{"compound": "P4O7Se(100)", "space_group": "P-1", "method": "r2SCAN+D4", "surface energy [J/m²]": 0.12}
{"compound": "HfNbInC(10-10)", "space_group": "P63mc", "method": "r2SCAN", "surface energy [J/m²]": 1.84}
{"compound": "Ti8N5(01-12)", "space_group": "R-3m", "method": "r2SCAN", "surface energy [J/m²]": 1.83}
{"compound": "Mo3B2", "space_group": "P4/mbm", "system": "(211) surface", "method": "r2SCAN", "surface energy [J/m²]": 2.85}
{"compound": "WFe2(11-20)", "space_group": "P63/mmc", "method": "r2SCAN", "surface energy [J/m²]": 2.91}
{"compound": "Gd2Rh2Hg(201)", "space_group": "P4/mbm", "method": "r2SCAN+rVV10", "surface energy [J/m²]": 1.28}
{"compound": "Ti10CoAs5", "space_group": "I422", "system": "(321) surface", "method": "r2SCAN", "surface energy [J/m²]": 1.83}
{"compound": "Zr2MnFe3", "space_group": "R-3m", "system": "(02-21) surface", "method": "r2SCAN", "surface energy [J/m²]": 2.32}
{"compound": "Co3Al2B2", "space_group": "Cmmm", "system": "(111) surface", "method": "r2SCAN", "surface energy [J/m²]": 1.77}
{"compound": "SrAlSiH(01-12)", "space_group": "P3m1", "method": "r2SCAN", "remark": "may be polar", "surface energy [J/m²]": 0.97}
{"compound": "Fe5Si(10-13)", "space_group": "P-3m1", "method": "r2SCAN", "surface energy [J/m²]": 2.45}
{"compound": "In2BiAs(001)", "space_group": "I-42d", "method": "r2SCAN", "surface energy [J/m²]": 0.52}
{"compound": "CsMgI3(30-31)", "space_group": "P63/mmc", "method": "r2SCAN", "surface energy [J/m²]": 0.11}
{"compound": "Mn2CoGe", "space_group": "Imm2", "system": "(112) surface", "method": "r2SCAN", "surface energy [J/m²]": 1.20}
{"compound": "InF3", "space_group": "R-3c", "system": "(02-21) surface", "method": "r2SCAN", "surface energy [J/m²]": 0.78}
{"compound": "ZrGe2O6(11-22)", "space_group": "P-31m", "method": "r2SCAN", "surface energy [J/m²]": 1.46}
{"compound": "Sc2Fe3Al(0001)", "space_group": "P63/mmc", "method": "r2SCAN", "surface energy [J/m²]": 1.99}
{"compound": "TiVGaN", "space_group": "P63mc", "system": "(10-11) surface", "method": "r2SCAN", "surface energy [J/m²]": 1.90}
{"compound": "Mn3Ir5(221)", "space_group": "Cmmm", "method": "r2SCAN", "surface energy [J/m²]": 2.26}
{"compound": "BeIn2Te4(101)", "space_group": "I-4", "method": "r2SCAN+rVV10", "surface energy [J/m²]": 0.49}
{"compound": "Na4FeAl3O8", "space_group": "P1", "system": "(10-1) surface", "method": "r2SCAN", "surface energy [J/m²]": 1.39}
{"compound": "Ti3CuO(001)", "space_group": "Cmcm", "method": "r2SCAN", "surface energy [J/m²]": 2.20}
{"compound": "Cs2ZrF6(01-11)", "space_group": "P-3m1", "method": "r2SCAN", "surface energy [J/m²]": 0.17}
{"compound": "(HI)(I2)", "space_group": "P-1", "system": "(-111) surface", "method": "r2SCAN+rVV10", "surface energy [J/m²]": 0.21}